{"formula": "nickel monoaluminide", "sg": "Pm-3m, #221", "case": "indium diffusion by exchange with a vacancy, starting from In on Ni's site and a vacancy of Ni, whose lowest pair has In moved to Al's site", "xc": "r²SCAN", "μ(In) at the transition state [μB]": 0, "relaxation volume ΔV_rel at the transition state [Å3]": 16.6, "d_min(In-Ni) at the TS [Å]": 2.43, "d_min(In-Al) at the TS [Å]": 2.68}